## reaction Rh(hfac)(CO)2* + O* → Rh(hfac)(CO)* + CO2* on Rh(111), hfac: hexafluoroacetylacetonate
optB88-vdW//rev-vdW-DF2 results
remark: this method puts whole depositions too far uphill
reaction energy with each species adsorbed separately: 0.94 eV

## dissociation of adsorbed BH2N(CH3)2 into adsorbed BHN(CH3)2 and H on Mo(111)
optB88-vdW//rev-vdW-DF2 results
remark: not checked against measurements
reaction energy with each species adsorbed separately: -0.20 eV